First-principles data

r2SCAN+rVV10 run on Sb(0001) on Al2O3(11−20) (corundum structure) (remark: this method failed a lab check: a work of adhesion's change between two substrates) finished: angle of contact = 93 deg
r2SCAN+rVV10 run on Zn(0001) on top of Ta₃N₅(110) (remark: this method failed its lab check) finished: angle of contact = 74 deg